crystal, system, theory, remark, ¹¹⁵In isotropic hyperfine constant [MHz], anisotropic ¹¹⁵In hyperfine interaction constant b (A∥ = a + 2b) [MHz]
cubic diindium trioxide, "vacancy–nitrogen defect pair (Va_In–N_O), charge +1, spin 1/2, on the In site with 6 O at a mean 2.19 Å, about C1 symmetry, nucleus: In with 5 O at 2.08 to 2.22 Å, 3.43 Å from the atom with the most spin", PBEsol on HSE06 geometries, this charge is never the stable one; the isotropic part lacks core polarization, 68.3, 1.76